DFT results

Task: estimate the DFT-r2SCAN result for interstitial He at the threading edge (a-type) dislocation in carborundum (SiC) (P6_3mc, #186) (4H, Burgers vector b = 1/3⟨11-20⟩, dislocation line ∥ [0001], (1-100) glide plane, most stable core found, one defect every 10.1 Å along the dislocation).
Answer: distance from He to its nearest atom (at the core, charge 0) 1.80 Å, Löwdin charge of He (at the core, charge 0) 0.15 e, distance of its best site from the core's centre (charge 0) 0.8 Å and excess Voronoi volume of its best site in the clean core (charge 0) 25.6 %